Within r2SCAN-D4/SMD//B3LYP-D4, oxidative attack of aqueous HO2⁻ on the Si–H bond of SiF3-H (3 further explicit waters, etchant at 1 mol/L, multistep oxidation) (remark: this method missed its lab check) is found to have a ΔG‡ at 25 °C (maximum rise in G from the reactants or any prior on- or off-path minimum) of 28.8 kJ/mol and a log10 of the per-bond transition state theory rate in s⁻¹ at 25 °C in 1 M etchant of 7.7.
Within PBE0-D3(BJ)/SMD//B3LYP-D4, the aqueous cleavage of the Si-O bond of Si(OH)2F-OSi(OH)3 (a cluster model of SiO2) by acid hydrolysis with H3O⁺ (3 further explicit waters, etchant at 1 mol/L, associative path) (remark: this method missed its lab check; probably too high, as the hydronium must stay beside the bond) is found to have a Gibbs free energy barrier at 25 °C (largest rise from the reactants or any preceding minimum) of 75.6 kJ/mol and a log10 of the per-bond transition state theory rate in s⁻¹ at 25 °C in 1 M etchant of -0.5.
Within LC-ωPBE-D3(BJ)/SMD//B3LYP-D4, hydrolytic cleavage of the silicon–oxygen bond of the SiO2 model compound Si(OH)3-OSi(OH)3 by H3O⁺ in aqueous acid (2 further explicit waters, etchant at 1 mol/L, associative path) (remark: this method missed its lab check; probably too high, as the hydronium must stay beside the bond) is found to have a Gibbs free energy barrier at 25 °C (largest rise from the reactants or any preceding minimum) of 86.8 kJ/mol and a log10 of the per-bond transition state theory rate in s⁻¹ at 25 °C in 1 M etchant of -2.4.
Within LC-ωPBE-D3(BJ)/SMD//B3LYP-D4, Si–Si bond scission by OH⁻ in water for the silicon model cluster SiHF2–SiH3 (3 further explicit waters, etchant at 1 mol/L, an alternative to the lowest path found, associative path) (remark: this method missed its lab check; rough, as a constrained structure stands in for a saddle) is found to have a Gibbs free energy barrier at 25 °C (largest rise from the reactants or any preceding minimum) of 67.2 kJ/mol.
Within LC-ωPBE-D3(BJ)/SMD//B3LYP-D4, the aqueous oxidation of the Ge-Ge bond of GeH(SiH3)2-GeH3 (a cluster model of SiGe) by HO2⁻ (3 further explicit waters, etchant at 1 mol/L, multistep oxidation) (remark: this method missed its lab check; ωB97M-V's barriers for Ge and SiGe are far above those from measured etch rates) is found to have a Gibbs free energy barrier at 25 °C (largest rise from the reactants or any preceding minimum) of 152.9 kJ/mol and a log10 of the per-bond transition state theory rate in s⁻¹ at 25 °C in 1 M etchant of -14.0.
Within ωB97M-V/SMD//B3LYP-D4, Nb–N bond cleavage in NbO(OH)2-NHNbO(OH)2 (a cluster model of an oxidized niobium nitride surface) by HF2⁻ in aqueous solution (3 further explicit waters, etchant at 1 mol/L, a path on which the metal first binds the new group) (remark: this method missed its lab check; the metal has fewer neighbors than in many solids, so may react far more easily than its film; the metal may hold too few waters; ωB97M-V's barriers on metals are below measured ones; forms with a further bridge, which can be much lower, were left out) is found to have a Gibbs free energy barrier at 25 °C (largest rise from the reactants or any preceding minimum) of 35.4 kJ/mol and a log10 of the per-bond transition state theory rate in s⁻¹ at 25 °C in 1 M etchant of 6.6.
the aqueous cleavage of the Si-Si bond of Si(OH)-Si across the dimer of a nine-atom cage cut from Si(100) and capped with H (a cluster model of silicon) by F⁻ (3 further explicit waters, etchant at 1 mol/L, associative path) was studied in r2SCAN-D4/SMD//B3LYP-D4 (remark: this method missed its lab check), where its Gibbs free energy barrier at 25 °C (largest rise from the reactants or any preceding minimum) equals 69.5 kJ/mol and its log10 of the per-bond transition state theory rate in s⁻¹ at 25 °C in 1 M etchant equals 0.6.
Within ωB97M-V/SMD//B3LYP-D4, the reaction in which HCl cleaves the Ti–N bond of Ti(OH)3-NH2, a model fragment of an oxidised titanium nitride surface, in an aqueous medium (3 further explicit waters, etchant at 1 mol/L, its parts already together, a path on which the metal first binds the new group) (remark: this method missed its lab check; a lower path may exist; the metal has fewer neighbors than in many solids, so may react far more easily than its film; the metal may hold too few waters; ωB97M-V's barriers on metals are below measured ones) is found to have a Gibbs free energy barrier at 25 °C (largest rise from the reactants or any preceding minimum) of 116.4 kJ/mol and a log₁₀(k_TST/s⁻¹) per bond (25 °C, [preassociated etchant] = 1 M) of -7.6.
Within ωB97M-V/C-PCM//B3LYP-D4, the aqueous cleavage of the Si-H bond of SiH-H on an edge of a ten-atom cage cut from silicon and capped with H, as on a (100) face (a cluster model of silicon) by F⁻ (3 further explicit waters, etchant at 1 mol/L, associative path) (remark: this method missed its lab check) is found to have a Gibbs free energy barrier at 25 °C (largest rise from the reactants or any preceding minimum) of 118.8 kJ/mol and a log10 of the per-bond transition state theory rate in s⁻¹ at 25 °C in 1 M etchant of -8.0.
Within PBE0-D3(BJ)/SMD//B3LYP-D4, the aqueous cleavage of the Si-N bond of Si(NH2)3-NHSiH3 (a cluster model of silicon nitride) by water (helped by NH4⁺) (3 further explicit waters, etchant at 1 mol/L, associative path) (remark: this method missed its lab check; probably overstates the barrier, as another protonated group would leave first; ωB97M-V's Si-N barriers are far below those from measured etch rates) is found to have a Gibbs free energy barrier at 25 °C (largest rise from the reactants or any preceding minimum) of 43.5 kJ/mol and a log10 of the per-bond transition state theory rate in s⁻¹ at 25 °C in 1 M etchant of 5.2.
Within r2SCAN-D4/SMD//B3LYP-D4, the splitting of the Si–Si bond of the SiGe model cluster SiH(GeH3)2-SiH3 in water with HF2⁻ as the etching species (3 further explicit waters, etchant at 1 mol/L, an alternative to the lowest path found, direct path with no adduct) (remark: this method missed its lab check) is found to have a Gibbs free energy barrier at 25 °C (largest rise from the reactants or any preceding minimum) of 122.0 kJ/mol.
aqueous Si-N scission with F⁻ as the etching species (Si(NH2)3-NHBH2 cluster for SiBN) (3 further explicit waters, etchant at 1 mol/L, associative path) was studied in LC-ωPBE-D3(BJ)/SMD//B3LYP-D4 (remark: this method missed its lab check; ωB97M-V's Si-N barriers are far below those from measured etch rates), where its Gibbs free energy barrier at 25 °C (largest rise from the reactants or any preceding minimum) equals 119.1 kJ/mol and its log10 of the per-bond transition state theory rate in s⁻¹ at 25 °C in 1 M etchant equals -8.1.